First-principles data

Crystal; Case; Theory; Remark; Result
gaseous SnMe2(SiH3)⁺; singlet, cation of: dimethyl(silyl)tin; ωB97X-D3(BJ); -; "Hirshfeld atomic charge of Sn 0.72 e; Hirshfeld charge on each CH3 ligand 0.03 e; q_Hirshfeld(SiH3) 0.21 e"
gaseous SnMeCl2; name: dichloro(methyl)tin; ωB97X-D3(BJ); -; "Hirshfeld atomic charge of Sn 0.47 e; Hirshfeld charge of the methyl ligand -0.03 e; Hirshfeld atomic charge of each Cl -0.22 e; Hirshfeld spin population on the Sn atom 0.61; methyl Hirshfeld spin population 0.20; Hirshfeld atomic spin population of each Cl 0.10"
gaseous SnF4(AsH3); name: (arsine)tetrafluorotin; ωB97X-D3(BJ); -; "Hirshfeld atomic charge of Sn 0.77 e; Hirshfeld atomic charge of each F -0.28 e; Hirshfeld charge on the arsine ligand 0.35 e"
gaseous SnHMe⁻; doublet, anion of: hydrido(methyl)tin; ωB97X-D3(BJ); -; "Hirshfeld atomic charge of Sn -0.45 e; charge from Hirshfeld population analysis on the lone H bound to the central Sn -0.20 e; Hirshfeld charge of the methyl ligand -0.34 e; Hirshfeld spin population on the Sn atom 0.91; Hirshfeld ρs of the terminal H at the central Sn 0.02; methyl Hirshfeld spin population 0.07"
gaseous SnMeI2⁻; singlet, anion of: diiodo(methyl)tin; ωB97X-D3(BJ); -; "Hirshfeld atomic charge of Sn 0.05 e; Hirshfeld charge of the methyl ligand -0.27 e; Hirshfeld atomic charge of each I -0.39 e"
gaseous SnCl3(OH)⁻; doublet, anion of: trichloro(hydroxo)tin; ωB97X-D3(BJ); -; "Hirshfeld atomic charge of Sn 0.37 e; least positive Hirshfeld charge at a single Cl center -0.40 e; maximum Hirshfeld partial charge among the Cl atoms -0.32 e; total Hirshfeld charge on the hydroxido ligand -0.29 e; Hirshfeld spin population on the Sn atom 0.47; minimum Cl atomic spin population (Hirshfeld) 0.09"
gaseous SnCl3(OtBu)⁺; doublet, cation of: (tert-butoxo)trichlorotin; ωB97X-D3(BJ); the ion is at best metastable; "Hirshfeld atomic charge of Sn 0.68 e; least positive Hirshfeld charge at a single Cl center -0.06 e; maximum Hirshfeld partial charge among the Cl atoms -0.05 e; net Hirshfeld charge on the OtBu ligand 0.50 e; Hirshfeld spin population on the Sn atom 0.01; minimum Cl atomic spin population (Hirshfeld) 0.00"
gaseous Sn(O)Me2; name: dimethyloxotin; ωB97X-D3(BJ); -; "Hirshfeld atomic charge of Sn 0.66 e; Hirshfeld atomic charge of O -0.53 e; Hirshfeld charge on each CH3 ligand -0.07 e"
gaseous SnMe3(OMe)⁻; doublet, anion of: methoxotrimethyltin; ωB97X-D3(BJ); the ion is at best metastable; "Hirshfeld atomic charge of Sn 0.28 e; least positive Hirshfeld charge on one methyl ligand -0.30 e; maximum Hirshfeld charge on a single methyl ligand -0.25 e; Hirshfeld charge on the methoxy ligand -0.48 e; Hirshfeld spin population on the Sn atom 0.55; lowest integrated Hirshfeld spin density on a single CH3 ligand 0.02"
gaseous SnCl4(PH3)⁻; doublet, anion of: tetrachloro(phosphine)tin; ωB97X-D3(BJ); -; "Hirshfeld atomic charge of Sn 0.33 e; least positive Hirshfeld charge at a single Cl center -0.36 e; maximum Hirshfeld partial charge among the Cl atoms -0.29 e; Hirshfeld partial charge on the phosphine ligand 0.01 e; Hirshfeld spin population on the Sn atom 0.40; minimum Cl atomic spin population (Hirshfeld) 0.05"
gaseous SnCl4(SMe2)⁻; doublet, anion of: tetrachloro(dimethyl sulfide)tin; ωB97X-D3(BJ); -; "Hirshfeld atomic charge of Sn 0.33 e; least positive Hirshfeld charge at a single Cl center -0.36 e; maximum Hirshfeld partial charge among the Cl atoms -0.28 e; Hirshfeld charge on the dimethyl sulfide ligand 0.01 e; Hirshfeld spin population on the Sn atom 0.40; minimum Cl atomic spin population (Hirshfeld) 0.05"
gaseous SnCl3(NSi2H6)⁺; doublet, cation of: trichloro(disilylamido)tin; ωB97X-D3(BJ); the ion is at best metastable; "Hirshfeld atomic charge of Sn 0.66 e; Hirshfeld atomic charge of each Cl -0.06 e; Hirshfeld charge on the disilylamido ligand 0.52 e; Hirshfeld spin population on the Sn atom 0.03; Hirshfeld atomic spin population of each Cl 0.01; Hirshfeld spin population on the disilylamido ligand 0.96"